Crystal, Symmetry, Case, measured, Functional, Remark, Result
copper indium sulfide (CuInS2), #160, -, "CuInS2 (chalcopyrite, I-42d): density 4.75 g/cm³", GGA-PBEsol, -, unit cell dimension a 3.886 angstrom; c-axis length 19.05 angstrom; density 4.849 g/cm3; mean NN distance 2.330 angstrom
Sc2Ga, #139, -, -, LDA, -, formation energy from the elements -0.46 eV atom⁻¹
MgZrCuAg, #216, using the MgZrAuAg cell parameters, -, GGA-PBEsol, -, DOS near EF (about ±0.2 eV) 0.527 states/eV per atom; mean Fermi velocity ⟨vF⟩ 4.481 10⁵ m/s; free-carrier plasma energy averaged over all directions 4.001 eV; orientation-averaged ρλ product 15.80 10⁻¹⁶ Ω m²
chalcopyrite CuGaTe2, I-42d, -1.5% uniaxial strain along [110], -, GGA-PBEsol, -, V/N 26.6 Å^3/atom
Au2CrO2, #164, "biaxial ε∥ = +1%, (0001) plane", -, r²SCAN+rVV10, "doubtful: the k-mesh, or the interpolation on it, may be too coarse", total magnetic moment per atom 0.54 μ_B/atom
TiAuZnAl, #47, -, -, SG4, -, formation energy from the elements -0.41 eV atom⁻¹
silica (SiO2), #72, -, "SiO2 (amorphous, fused silica): band gap 9.0 eV (298 K)", HSE, -, calculated VBM–CBM gap 7.62 eV
ZnMoN2, P63/mmc, -, -, SOGGA11, without LO-TO splitting, highest optical phonon frequency at Γ 734 cm^-1
In4Sn4Bi3Sb, #215, -, -, r²SCAN, -, density 6.967 g/cm3; mean NN distance 3.170 angstrom; unit cell dimension a 7.375 angstrom; Bi–neighbour distance averaged over the 4 closest atoms 3.217 angstrom; Sb–neighbour distance averaged over the 4 closest atoms 3.124 angstrom
MnGaAl2, #139, -, -, r²SCAN, -, unit cell dimension a 3.794 angstrom; c-axis length 7.968 angstrom; density 5.173 g/cm3; mean NN distance 2.683 angstrom
Lu4PAsBi2, P2/m, -, -, HSE, -, V/N 25.8 Å^3/atom
CdAl4P4Te, R3m, -, -, MACE-MPA-0 (machine-learned potential), without LO-TO splitting, highest optical phonon frequency at Γ 421 cm^-1